Computed values

Q: What does RPBE on r2SCAN+rVV10 geometries give for a shorted SrRuO3(001)/PbTiO3(001)/SrRuO3(001) MFM stack (tetragonal P4mm ferroelectric, SrO electrode termination) (17 cation planes thick, ending in TiO2, cubic perovskite SrRuO3 strained to fit the film, abrupt single-domain model, with Zr in place of all the outermost cations at its top interface, at the top electrode) (remark: the same calculation in r2SCAN+rVV10 missed its lab check; sensitive to spin; a band edge is near the Fermi level in r2SCAN+rVV10, so carriers may spill into the film; carriers spilled into the film in r2SCAN+rVV10, so barriers and fields reflect a pinned band edge, not the interface; includes any change in the interface's bonding)?
A: The electron barrier change ΔΦ_n upon polarization switching (away from the electrode minus toward it) is 0.72 eV.

Q: What does PBEsol with a finer k-mesh on r2SCAN+rVV10 geometries give for an orthorhombic (Pca2_1) Hf0.5Zr0.5O2(001) ferroelectric capacitor with Mo(110) electrodes at zero bias (8 cation planes thick, ordered alloy, bcc Mo strained to fit the film, abrupt single-domain model, polarization counted from cubic fluorite, with 1/2 F added for each outermost cation at its top interface, at the bottom electrode) (remark: the same calculation in r2SCAN+rVV10 missed its lab check; includes any change in the interface's bonding)?
A: The electron barrier change ΔΦ_n upon polarization switching (away from the electrode minus toward it) is 0.13 eV.

Task: estimate the spin-polarized r2SCAN+rVV10 on geometries relaxed without spin result for the short-circuited VN(111)/Pca2_1-HfO2(001)/VN(111) heterostructure with each electrode terminated by its V plane (thickness: 8 cation planes, electrodes: VN (B1) strained to the film, model: abrupt single-domain, P reference: cubic fluorite) (remark: the same calculation in r2SCAN+rVV10 missed its lab check; includes any change in the interface's bonding).
Answer: electron barrier change ΔΦ_n upon polarization switching (away from the electrode minus toward it) -0.34 eV

Q: What does PBEsol with a finer k-mesh on r2SCAN+rVV10 geometries give for the short-circuited TiN(111)/Pca2_1-ZrO2(001)/TiN(111) heterostructure with each electrode terminated by its Ti plane (thickness: 8 cation planes, electrodes: TiN (B1) strained to the film, model: abrupt single-domain, P reference: cubic fluorite) (remark: the same calculation in r2SCAN+rVV10 missed its lab check; a band edge is near the Fermi level in r2SCAN+rVV10, so carriers may spill into the film; includes any change in the interface's bonding)?
A: The electron barrier change ΔΦ_n upon polarization switching (away from the electrode minus toward it) is 0.49 eV.

Task: estimate the LDA on r2SCAN+rVV10 geometries result for a shorted SrIrO3(001)/PbTiO3(001)/SrIrO3(001) MFM stack (tetragonal P4mm ferroelectric, IrO2 electrode termination) (thickness 17 cation planes, terminated by PbO, SrIrO3 in the cubic perovskite structure strained to match the ferroelectric, abrupt junctions, single-domain state) (remark: the same calculation in r2SCAN+rVV10 missed its lab check; a band edge is near the Fermi level in r2SCAN+rVV10, so carriers may spill into the film; includes any change in the interface's bonding).
Answer: electron barrier change ΔΦ_n upon polarization switching (away from the electrode minus toward it) 0.95 eV

Task: estimate the PBEsol with a finer k-mesh on r2SCAN+rVV10 geometries result for a short-circuited TaC(111)/Al0.75Sc0.25N(0001)/TaC(111) capacitor with a wurtzite film and C-terminated electrodes (idealized single-domain stack with sharp interfaces, film of 8 cation planes with minority cations ordered in zigzag chains, its in-plane lattice imposed on TaC (NaCl prototype)) (remark: the same calculation in r2SCAN+rVV10 missed its lab check; includes any change in the interface's bonding).
Answer: electron barrier change ΔΦ_n upon polarization switching (away from the electrode minus toward it) -0.69 eV

Task: estimate the LDA on r2SCAN+rVV10 geometries result for a shorted capacitor of wurtzite Al0.67Sc0.33N (0001) between Pt(110) electrodes (8 cation planes thick, ordered alloy with zigzag chains of the rarer cation, fcc Pt strained to fit the film, abrupt single-domain model) (remark: the same calculation in r2SCAN+rVV10 missed its lab check; the electrode is strained by up to 6.5%; includes any change in the interface's bonding).
Answer: electron barrier change ΔΦ_n upon polarization switching (away from the electrode minus toward it) 0.15 eV

Q: What does TASK on r2SCAN+rVV10 geometries give for a shorted SrRuO3(001)/BaTiO3(001)/SrRuO3(001) MFM stack (tetragonal P4mm ferroelectric, RuO2 electrode termination) (17 cation planes thick, ending in BaO, cubic perovskite SrRuO3 strained to fit the film, abrupt single-domain model, with Pb in place of all the outermost cations at its top interface, at the bottom electrode) (remark: the same calculation in r2SCAN+rVV10 missed its lab check; sensitive to spin; a band edge is near the Fermi level in r2SCAN+rVV10, so carriers may spill into the film; includes any change in the interface's bonding)?
A: The electron barrier change ΔΦ_n upon polarization switching (away from the electrode minus toward it) is 0.93 eV.

Q: What does PBEsol on r2SCAN+rVV10 geometries give for a short-circuited RuO2(101)/AlN(0001)/RuO2(101) capacitor with a wurtzite film and O-terminated electrodes (t_FE = 8 cation layers, rutile RuO2 strained to the FE lattice, monodomain) (remark: the same calculation in r2SCAN+rVV10 missed its lab check; an electrode reconstructed; an interface reacted; includes any change in the interface's bonding)?
A: The electron barrier change ΔΦ_n upon polarization switching (away from the electrode minus toward it) is 1.23 eV.

Q: What does PBEsol on r2SCAN+rVV10 geometries give for FE ZrO2(001) (Pca2_1) between Si-terminated NiSi2(001) plates with no voltage across them (8 cation layers, fluorite (C1) NiSi2 pseudomorphic to the film, single ferroelectric domain, abrupt junctions, P relative to centrosymmetric cubic fluorite) (remark: the same calculation in r2SCAN+rVV10 missed its lab check; the electrode is strained by up to 5.8%; an electrode reconstructed; includes any change in the interface's bonding)?
A: The electron barrier change ΔΦ_n upon polarization switching (away from the electrode minus toward it) is 0.07 eV.

Q: What does PBEsol on r2SCAN+rVV10 geometries give for a (0001) slab of AlN in the wurtzite structure between the IrO2 faces of shorted SrIrO3(001) electrodes (8 cation planes thick, cubic perovskite SrIrO3 strained to fit the film, single domain) (remark: the same calculation in r2SCAN+rVV10 missed its lab check; an electrode reconstructed; an interface reacted; includes any change in the interface's bonding)?
A: The electron barrier change ΔΦ_n upon polarization switching (away from the electrode minus toward it) is 0.45 eV.

Task: estimate the PBEsol with a finer k-mesh on r2SCAN+rVV10 geometries result for the short-circuited TiN(111)/Pca2_1-Hf0.5Zr0.5O2(001)/TiN(111) heterostructure with each electrode terminated by its Ti plane (8 cation planes thick, ordered alloy, rock-salt TiN strained to fit the film, abrupt single-domain model, polarization counted from cubic fluorite, with 1/2 F added for each outermost cation at its top interface, at the top electrode) (remark: the same calculation in r2SCAN+rVV10 missed its lab check; sensitive to spin; includes any change in the interface's bonding).
Answer: electron barrier change ΔΦ_n upon polarization switching (away from the electrode minus toward it) -0.18 eV

Q: What does PBEsol on r2SCAN+rVV10 geometries give for a short-circuited W(110)/wurtzite AlN(0001)/W(110) capacitor (t_FE = 10 cation layers, W (bcc) strained to the FE, abrupt interfaces, single domain) (remark: the same calculation in r2SCAN+rVV10 missed its lab check; includes any change in the interface's bonding)?
A: The electron barrier change ΔΦ_n upon polarization switching (away from the electrode minus toward it) is -0.82 eV.

Q: What does PBEsol with a finer k-mesh on r2SCAN+rVV10 geometries give for a shorted capacitor of polar (Pca21) Hf0.5Zr0.5O2 (001) between V-ended VN(111) electrodes (8 cation planes thick, ordered alloy, rock-salt VN strained to fit the film, abrupt single-domain model, polarization counted from cubic fluorite) (remark: the same calculation in r2SCAN+rVV10 missed its lab check; includes any change in the interface's bonding)?
A: The electron barrier change ΔΦ_n upon polarization switching (away from the electrode minus toward it) is -0.30 eV.

Q: What does PBEsol on r2SCAN+rVV10 geometries give for tetragonal (P4mm) PbTiO3(001) sandwiched between short-circuited Pt(001) electrodes (ferroelectric thickness 17 cation layers, PbO terminal planes, -1% strain along both in-plane axes, fcc platinum contacts strained to match the film, ideally abrupt interfaces, one domain) (remark: the same calculation in r2SCAN+rVV10 missed its lab check; includes any change in the interface's bonding)?
A: The electron barrier change ΔΦ_n upon polarization switching (away from the electrode minus toward it) is 0.38 eV.

Q: What does PBEsol with a finer k-mesh on r2SCAN+rVV10 geometries give for tetragonal (P4mm) BaTiO3(001) sandwiched between short-circuited Fe(001) electrodes (17 cation layers, BaO-terminated, bcc Fe strained to match the film, abrupt interfaces, single domain) (remark: the same calculation in r2SCAN+rVV10 missed its lab check; sensitive to the k-mesh; carriers spilled into the film in r2SCAN+rVV10, so barriers and fields reflect a pinned band edge, not the interface; includes any change in the interface's bonding)?
A: The electron barrier change ΔΦ_n upon polarization switching (away from the electrode minus toward it) is 0.07 eV.

Q: What does RPBE on r2SCAN+rVV10 geometries give for a shorted SrMoO3(001)/BaTiO3(001)/SrMoO3(001) MFM stack (tetragonal P4mm ferroelectric, SrO electrode termination) (thickness 17 cation planes, terminated by TiO2, SrMoO3 in the cubic perovskite structure strained to match the ferroelectric, abrupt junctions, single-domain state) (remark: the same calculation in r2SCAN+rVV10 missed its lab check; carriers spilled into the film in r2SCAN+rVV10, so barriers and fields reflect a pinned band edge, not the interface; includes any change in the interface's bonding)?
A: The electron barrier change ΔΦ_n upon polarization switching (away from the electrode minus toward it) is 0.44 eV.

Q: What does RPBE on r2SCAN+rVV10 geometries give for an orthorhombic (Pca2_1) Hf0.5Zr0.5O2(111) ferroelectric capacitor with Ru(0001) electrodes at zero bias (6 cation planes thick, ordered alloy, hcp Ru strained to fit the film, abrupt single-domain model, polarization counted from cubic fluorite, with 1/2 O removed and 1/2 F added for each outermost cation at its top interface, at the top electrode) (remark: the same calculation in r2SCAN+rVV10 missed its lab check; includes any change in the interface's bonding)?
A: The electron barrier change ΔΦ_n upon polarization switching (away from the electrode minus toward it) is -0.27 eV.

Q: What does PBEsol with a finer k-mesh on r2SCAN+rVV10 geometries give for a shorted capacitor of wurtzite AlN (0001) between Ir(111) electrodes (8 cation planes thick, fcc Ir strained to fit the film, abrupt single-domain model) (remark: the same calculation in r2SCAN+rVV10 missed its lab check; includes any change in the interface's bonding)?
A: The electron barrier change ΔΦ_n upon polarization switching (away from the electrode minus toward it) is -0.21 eV.

Task: estimate the PBEsol on r2SCAN+rVV10 geometries result for a shorted capacitor of tetragonal (P4mm) PbTiO3 (001) between V(001) electrodes (16 cation planes thick, ending in TiO2 below and PbO above, bcc V strained to fit the film, abrupt single-domain model, at the bottom electrode) (remark: the same calculation in r2SCAN+rVV10 missed its lab check; the electrode is strained by up to 7.9%; carriers spilled into the film in r2SCAN+rVV10, so barriers and fields reflect a pinned band edge, not the interface; sensitive to the k-mesh; includes any change in the interface's bonding).
Answer: electron barrier change ΔΦ_n upon polarization switching (away from the electrode minus toward it) 0.25 eV

Task: estimate the LDA on r2SCAN+rVV10 geometries result for a short-circuited NbN(111)/GaN(0001)/NbN(111) capacitor with a wurtzite film and N-terminated electrodes (single-domain film of 8 cation layers, sharp interfaces, rocksalt NbN electrodes strained to the film lattice) (remark: the same calculation in r2SCAN+rVV10 missed its lab check; includes any change in the interface's bonding).
Answer: electron barrier change ΔΦ_n upon polarization switching (away from the electrode minus toward it) 0.36 eV